{"formula": "gaseous Te(NEtMe)2", "case": "name: bis(ethylmethylamido)tellurium", "xc": "G0W0@ωB97X-D3(BJ)//ωB97X-D3(BJ)", "remark": "not checked against measurements", "binding energy of occupied level 20 (counted from the highest, with levels of like energy grouped) [eV]": 21.9, "binding energy of occupied level 21 (counted from the highest, with levels of like energy grouped) [eV]": 23.8, "binding energy of occupied level 22 (counted from the highest, with levels of like energy grouped) [eV]": 27.5}